BiAu3Pd12 in P4/mmm, point defect v_Au^{0} (site 2 of 2), 32-atom cell, from the pure elements by DFT (PBEsol) => E_form 1.7 eV